Calculated properties

| Compound | Space group | Case | Theory | Remark | Result |
|---|---|---|---|---|---|
| CdY2ScC | P4/mmm | - | DFT (PBEsol) | - | C33 184.2 GPa; C44 54.90 GPa; Voigt-Reuss-Hill Poisson ratio ν_VRH 0.218; vL (polycrystal) 5.508 km s⁻¹; transverse acoustic velocity vT in polycrystalline form 3.309 km s⁻¹; elastic Debye temperature θD 391.9 K |
| LaAl3C3 | P6_3/mmc | - | PET-MAD-S 1.6 (machine-learned potential) | - | C44 117.0 GPa; Voigt-Reuss-Hill Poisson ratio ν_VRH 0.178; vL (polycrystal) 8.037 km s⁻¹; transverse acoustic velocity vT in polycrystalline form 5.032 km s⁻¹; elastic Debye temperature θD 694.0 K |
| Mg5ZnS2Te4 | P3m1 | biaxially strained by +2.4% in the (0001) plane | PET-MAD-S 1.6 (machine-learned potential) | - | strain energy Es 7.853 meV atom⁻¹; average of the two in-plane principal stresses (tension taken as positive) 1.771 GPa |
| GaAl2N3 | P-3m1 | at 6 gigapascals | r2SCAN meta-GGA | - | unit-cell parameter a 2.878 Å; c lattice constant 7.056 Å; ρ_calc 5.438 g cm⁻³; mean distance to the closest neighbouring atom 2.024 Å; distance from nitrogen to the closest atom in its first coordination shell 2.012 Å; distance from nitrogen to the furthest atom in its first coordination sphere 2.073 Å |
| Ca2PbCl6 | C2/m | on the lattice of Ca2PbBr6 | DD-r2SCANH | - | calculated minimum direct energy gap 6.738 eV |
| Ta2Hf5 | I4/mmm | - | HISS | - | average volume per atom 21.7 Å³ per atom |
| MgSiAs2 | Pna2_1 | - | r2SCAN+D3(BJ) | - | lowest optical-branch frequency at the BZ center (negative for an imaginary mode) 64.61 cm^-1; mean high-frequency relative permittivity 8.555; directionally averaged long-wavelength refractive index 2.925 |
| RbTcF6 | Fm-3m | biaxially strained by +1% in the (110) plane | BEEF-vdW | - | average volume per atom 27.0 Å³ per atom |
| Mg5SSe4 | Immm | at 8 GPa | DFT (PBEsol) | - | calculated VBM–CBM gap 1.94 eV |
| LaTiNi2Ge2 | P-3m1 | - | DFT-LDA | - | average volume per atom 16.5 Å³ per atom |
| Ba2CrSbO6 | Fm-3m | biaxially strained by -0.75% in the (111) plane | PET-OMat-S (machine-learned potential) | - | strain energy Es 1.508 meV atom⁻¹; average of the two in-plane principal stresses (tension taken as positive) -2.368 GPa |
| LaGe2 | I4_1/amd | using the LaSi2 cell parameters | DFT (PBEsol) | without LO-TO splitting | ω_max(Γ) 291 cm^-1 |